vdW-DF-cx predicts that ordered AgTe₀.₅S₁.₅ [Cc] has a computed maximum gap around the Fermi energy of 1.296 eV and a computed energy gap between occupied and unoccupied states of 1.296 eV.